{"compound": "cubic HfC", "space_group": "Fm-3m, #225", "system": "iridium substitutional on carbon (Ir_C)", "method": "PBEsol on r²SCAN geometries", "remark": "not checked against measurements", "solution energy of Ir relative to bulk Ir and diamond [eV]": 5.70}
{"compound": "hexagonal Ti3SiC2", "space_group": "P63/mmc, #194", "system": "platinum substitutional on carbon (Pt_C)", "method": "RPBE on r²SCAN geometries", "remark": "not checked against measurements", "solution energy of Pt relative to bulk Pt and diamond [eV]": 4.19}
{"compound": "cubic Al2Pt", "space_group": "Fm-3m, #225", "system": "nitrogen interstitial defect (N_i), most stable configuration, N chemical potential from NH3 (reactant) and H2 (product)", "method": "PBEsol on rescaled r²SCAN geometries", "remark": "not checked against measurements; the lowest interstitial has a host atom off its site, which may take a high barrier to reach; in the undisturbed crystal it would dissolve less, bind to vacancies much more strongly and perhaps move faster", "energy of solution ΔE_sol (ZPE not included) [eV]": 1.46, "energy of solution corrected for zero-point vibrations using r2SCAN frequencies [eV]": 1.03}
{"compound": "hexagonal MoP", "space_group": "P-6m2, #187", "system": "cadmium substitutional on molybdenum (Cd_Mo), rich limits from the elemental reference phases or the onset of spontaneous vacancy formation, neglecting secondary compound phases", "method": "PBEsol on r²SCAN geometries", "remark": "not checked against measurements", "defect formation energy of dissolved Cd, Mo-rich chemical potentials, bulk Cd reference [eV]": 3.82, "defect formation energy of dissolved Cd, P-rich chemical potentials, bulk Cd reference [eV]": 2.30}
{"compound": "hexagonal Pd2Si", "space_group": "P-62m, #189", "system": "helium interstitial defect (He_i), lowest-energy site, He coordinated by 9 Pd and 2 Si, host Si atoms pushed off their lattice sites, referenced to He gas", "method": "PBEsol on rescaled r²SCAN geometries", "remark": "not checked against measurements", "energy of solution ΔE_sol (ZPE not included) [eV]": 2.58, "energy of solution corrected for zero-point vibrations using r2SCAN frequencies [eV]": 2.65}
{"compound": "cubic RuSi", "space_group": "Pm-3m, #221", "system": "tantalum substitutional on silicon (Ta_Si)", "method": "RPBE on r²SCAN geometries", "remark": "not checked against measurements; may not be converged with the cell's size", "solution energy of Ta relative to bulk Ta and bulk Si [eV]": 0.88}
{"compound": "an extra Ru atom in amorphous ZrSiO4", "system": "charge 0, mean over cells' lowest sites", "method": "DD-PBE0 on r²SCAN geometries", "remark": "not checked against measurements; a learned potential made the glass", "solution energy referenced to the isolated Ru atom [eV]": -2.08}
{"compound": "trigonal Ta2C", "space_group": "P-3m1, #164", "system": "osmium substitutional on carbon (Os_C), rich limits from the elemental reference phases or the onset of spontaneous vacancy formation, neglecting secondary compound phases", "method": "r2SCAN", "remark": "not checked against measurements", "defect formation energy of dissolved Os, Ta-rich chemical potentials, bulk Os reference [eV]": 5.63, "defect formation energy of dissolved Os, C-rich chemical potentials, bulk Os reference [eV]": 7.82}
{"compound": "an extra Ag atom in amorphous Al2O3", "system": "charge +1, Fermi level at mid-gap, mean over cells' lowest sites", "method": "PBEsol on r²SCAN geometries", "remark": "not checked against measurements; a learned potential made the glass; the glass settled further in some cells", "solution energy relative to bulk Ag [eV]": 1.75, "solution energy referenced to the isolated Ag atom [eV]": -1.34}
{"compound": "NbSi2", "space_group": "P6222", "system": "Ge on Nb's site, rich limits set by the pure elements or spontaneous vacancies, ignoring other compounds", "method": "optB86b-vdW on r²SCAN geometries", "remark": "not checked against measurements", "defect formation energy of dissolved Ge, Nb-rich chemical potentials, bulk Ge reference [eV]": 4.68, "defect formation energy of dissolved Ge, Si-rich chemical potentials, bulk Ge reference [eV]": 3.08}
{"compound": "amorphous SnO2", "system": "one Ar atom, at one cell's lowest site, centred 2.3 Å from the nearest atom of the undisturbed glass, closest contact Ar to O 2.60 Å", "method": "r²SCAN on r²SCAN+rVV10 geometries", "remark": "not checked against measurements; a learned potential made the glass", "binding energy of the dissolved species in the host (free gas as zero, negative if bound) [eV]": 1.36}
{"compound": "tetragonal Al3Nb", "space_group": "I4/mmm, #139", "system": "silicon substitutional on aluminum (Si_Al), lowest-energy inequivalent site, rich limits bounded by the elemental phases or spontaneous vacancy formation, competing compounds not considered", "method": "r2SCAN", "remark": "not checked against measurements", "defect formation energy of dissolved Si, Nb-rich chemical potentials, bulk Si reference [eV]": -0.38, "defect formation energy of dissolved Si, Al-rich chemical potentials, bulk Si reference [eV]": 0.26}
{"compound": "amorphous Ni50Ta50 with one added Be atom", "system": "initial guess: largest voids, structure relaxed, mean across sites", "method": "RPBE on r²SCAN geometries", "remark": "not checked against measurements; a learned potential made the glass", "solution energy relative to bulk Be [eV]": -0.12, "E_sol at the TS of the minimum-barrier hop (vs. bulk Be) [eV]": 1.04}
{"compound": "orthorhombic ZrSi2", "space_group": "Cmcm, #63", "system": "cadmium substitutional on zirconium (Cd_Zr), rich limits from the elemental reference phases or the onset of spontaneous vacancy formation, neglecting secondary compound phases", "method": "optB86b-vdW on r²SCAN geometries", "remark": "not checked against measurements", "defect formation energy of dissolved Cd, Zr-rich chemical potentials, bulk Cd reference [eV]": 4.63, "defect formation energy of dissolved Cd, Si-rich chemical potentials, bulk Cd reference [eV]": 2.62}
{"compound": "NbN", "space_group": "P-6m2", "system": "interstitial Ag", "method": "PBEsol on r²SCAN geometries", "remark": "not checked against measurements; a lower, disordered structure isn't counted", "solution energy of Ag relative to bulk Ag [eV]": 13.33}
{"compound": "amorphous HfO2 with one added Pd atom", "system": "in charge state -1, E_F = (E_VBM + E_CBM)/2, averaged over the most favourable site per cell", "method": "r²SCAN+rVV10 on r²SCAN geometries", "remark": "not checked against measurements; a learned potential made the glass; an electronic state is unsure; the glass settled further in some cells", "solution energy relative to bulk Pd [eV]": 2.92, "solution energy referenced to the isolated Pd atom [eV]": -1.52}